Calculated properties

crystal	symmetry	case	theory	remark	result
O adatom on Rh(211) with 1.7 MeCp per nm² preadsorbed	-	1.78 nm² cell	rev-vdW-DF2	this method missed its lab check on clean surfaces; the layer has a lower arrangement that the search missed	formation energy relative to H2O(g) and H2(g) 0.07 eV
the reaction CH3CH2OH* → CH3CHOH* + H* on Mo(110) precovered with 2.7 CH2CHCH2 per nm²	-	1.12 nm² cell	harmonic transition-state theory on r2SCAN+rVV10//rev-vdW-DF2	the same calculation in rev-vdW-DF2 missed its lab check on clean surfaces' barriers; any barrier to entering the layer is left out	log10 γ (reaction probability per gas-phase collision with the surface, no blocking by the layer, 300 °C) -2.3
cleavage of the Si–N bond by aqueous H2F3⁻ in the Si(CH3)(OH)2-NHSiH3 cluster model of SiCN	-	3 further explicit waters, etchant at 1 mol/L, associative path	PBE0-D3(BJ)/SMD//B3LYP-D4	this method missed its lab check; the change with temperature is unreliable; ωB97M-V's Si-N barriers are far below those from measured etch rates	log10 of the per-bond transition state theory rate in s⁻¹ at 80 °C in 1 M etchant 2.1
otherwise hydrogen-terminated 4H-SiC(11-20) surface	-	reaction SiCl2(g) + CH3* → CH2(SiHCl2)* (insertion in a surface bond) at a surface Si atom, a neighbouring C bears H, 1.07 nm² cell	RPBE//r2SCAN+rVV10	not checked against measurements	adsorption energy E_ads of the reactant (negative = exothermic) 0.06 eV; product energy relative to the isolated reactants -1.02 eV
clean MgO(100)	-	Cl atom (bonded to Mg of the surface) of the adsorbed product of the step TiCl4 → TiCl3* + Cl*, coverage 0.71 per nm²	r2SCAN+rVV10	the product may have lower forms	d(Cl–Mg_surf) 2.30 Å; height above the topmost non-hydrogen atom of the adsorbate-free surface 2.7 Å
bare, distorted (100) surface of cubic TaN	-	surface Ta atom (bonded to 5 N, and to C of the adsorbate; 0.5 Å below the adsorbate-free surface's top heavy atom; one of 2 alike) beside intact adsorbed C2H4, coverage 0.65 per nm²	r2SCAN+rVV10	the thin slab distorts; the surface is metastable, as it has a lower form	min. Ta-N bond distance 2.19 Å; max. Ta-N bond distance 2.41 Å; surface–adsorbate Ta–C bond length 2.21 Å
In-Ga-Zn oxide (amorphous, 1:3:2 metal atomic ratio)	-	Zn atom (bonded to 5 O at 2.03 to 2.19 Å), defect-free, quenched sample 8	HSE06 on r2SCAN geometries	such values missed their lab check; a learned potential made the glass	C_Q (e²qQ/h) of ⁶⁷Zn 28.2 MHz
non-crystalline Ga-Zn oxide of metal composition Ga:Zn = 1:5	-	Ga atom (bonded to 4 O; 2.89 Å from the defect) at an O vacancy holding one H (charge +1; as H on metal; the missing O was bonded to 1 Ga and 2 Zn; nearest metals Zn at 1.7 Å, Zn at 1.8 Å, Ga at 2.9 Å, Zn at 3.0 Å and Zn at 3.5 Å)	LAK on r2SCAN geometries	such values missed their lab check; a learned potential made the glass	⁷¹Ga QCC (C_Q) -13.6 MHz
clean RuAl(110) surface	-	ordered monolayer of the alkyne C12H5F17 (R-C≡CH → RCC* + ½ H2, R = 1H,1H,2H,2H-perfluorodecyl), 3.19 molecules per nm², 2 per cell	r2SCAN+rVV10 on rev-vdW-DF2 geometries	this kind of calculation missed its lab check; r2SCAN+rVV10's magnetism here may be an artefact; such changes were mostly too negative	coating-induced work function change 0.96 eV
TiN (titanium nitride)	Fm-3m, no. 225	open step along [11-2] on the Ti-terminated (111) surface, unreconstructed, one layer high, from the vicinal (7 11 9) surface with terraces 13.4 Å wide, lowest-energy edge termination in PBEsol at midway chemical potentials, whose least coordinated atom is Ti with 3 neighbours, with 1 more N atom per period than the crystal and its terraces would have, for the Ti atom with 5 neighbours within 2.53 Å	DFT (PBEsol)	-	outward relaxation perpendicular to the vicinal surface relative to the bulk-terminated position -0.06 Å; average bond length change relative to bulk -1.4 %; mean energy of the filled d states (EF set to zero) -3.31 eV
hydroxyl-covered monoclinic HfO2(001) with 7.6 bridged OH groups per nm²	-	band of the antisymmetric Hf-O stretch of O bonded to three Hf (mixed with the skeletal bend at Hf bonded to six O; skeletal bend at Hf bonded to seven O; the higher in wavenumber of 2 such; one mode per cell) at the reacting site before the step O-H* + O-HfCl3* → (O)2HfCl2* + HCl (earlier: HfCl4 binds at O-H and loses Cl as HCl; one surface proton had also moved), 1.1 nm² cell	r2SCAN+rVV10	not checked against measurements	IR intensity per cell with the field normal to the surface 82 km/mol
zinc blende Si0.5Ge0.5	-	rhenium atom occupying a silicon lattice site, an ordered alloy, in its lowest form at each charge	DFT (r2SCAN)	not checked against measurements	lowest eigenvalue of the elastic dipole tensor in charge state 0 (positive for lattice expansion) 1.3 eV; intermediate eigenvalue of the elastic dipole tensor in charge state 0 (positive for lattice expansion) 1.3 eV; largest eigenvalue of the defect force-dipole tensor at charge 0 (positive when the defect expands the lattice) 2.6 eV